Simulation summary

Formula & Space group & System & Theory & Result \\
\hline
Sn$_{5}$In$_{3}$Li$_{3}$ & P$\bar{4}$3m & - & HSE06 with spin-orbit coupling & E$_{g}$ (HSE06+SOC) 0.00 eV; signed inversion gap at the HSE06 level (positive if normal, negative if inverted) -0.42 eV \\
Bi$_{2}$Zn$_{3}$LaSb & R3m & - & HSE06 with spin-orbit coupling & E$_{g}$ (HSE06+SOC) 0.00 eV \\
CaFeC2 & Amm2 & spins: c & HSE06 with spin-orbit coupling, spins along c & E$_{g}$ (HSE06+SOC) 0.63 eV; signed inversion gap at the HSE06 level (positive if normal, negative if inverted) 1.28 eV \\
PtScAs & Pnma & - & HSE06 with spin-orbit coupling & E$_{g}$ (HSE06+SOC) 0.00 eV; signed inversion gap at the HSE06 level (positive if normal, negative if inverted) -1.20 eV \\
Sn$_{3}$Bi$_{2}$Te$_{6}$ & R$\bar{3}$m & - & HSE06 with spin-orbit coupling & E$_{g}$ (HSE06+SOC) 0.00 eV; signed inversion gap at the HSE06 level (positive if normal, negative if inverted) -0.55 eV \\
Ta$_{2}$HfMgN$_{4}$ & Pmma & - & HSE06 with spin-orbit coupling & E$_{g}$ (HSE06+SOC) 0.20 eV; signed inversion gap at the HSE06 level (positive if normal, negative if inverted) 0.20 eV \\
TlSnO3 & R-3 & - & HSE06 with spin-orbit coupling & E$_{g}$ (HSE06+SOC) 0.00 eV \\
ordered In$_{0.75}$Al$_{0.25}$Bi & P$\bar{4}$3m & - & HSE06 with spin-orbit coupling & E$_{g}$ (HSE06+SOC) 0.00 eV; signed inversion gap at the HSE06 level (positive if normal, negative if inverted) -1.66 eV \\
ordered Sr$_{0.5}$Ca$_{0.5}$AuAs & Pnnm & - & HSE06 with spin-orbit coupling & E$_{g}$ (HSE06+SOC) 0.00 eV; signed inversion gap at the HSE06 level (positive if normal, negative if inverted) -0.69 eV \\
Ga2Sb2S & R-3m & - & HSE06 with spin-orbit coupling & E$_{g}$ (HSE06+SOC) 0.00 eV; signed inversion gap at the HSE06 level (positive if normal, negative if inverted) -0.65 eV \\
Bi$_{4}$In$_{3}$ZnLi & P$\bar{4}$3m & - & HSE06 with spin-orbit coupling & E$_{g}$ (HSE06+SOC) 0.00 eV; signed inversion gap at the HSE06 level (positive if normal, negative if inverted) -1.63 eV \\
Sn$_{4}$Pb$_{2}$SrBa$_{2}$ & C2/m & - & HSE06 with spin-orbit coupling & E$_{g}$ (HSE06+SOC) 0.00 eV; signed inversion gap at the HSE06 level (positive if normal, negative if inverted) -1.86 eV \\
AgSrSb & P6$_{3}$/mmc & - & HSE06 with spin-orbit coupling & E$_{g}$ (HSE06+SOC) 0.24 eV; signed inversion gap at the HSE06 level (positive if normal, negative if inverted) 0.78 eV \\
SnPbSr$_{4}$Ba$_{2}$O$_{2}$ & Cmmm & - & HSE06 with spin-orbit coupling & E$_{g}$ (HSE06+SOC) 0.00 eV \\
OsSe2 & Pa-3 & - & HSE06 with spin-orbit coupling & E$_{g}$ (HSE06+SOC) 0.34 eV; signed inversion gap at the HSE06 level (positive if normal, negative if inverted) 0.34 eV \\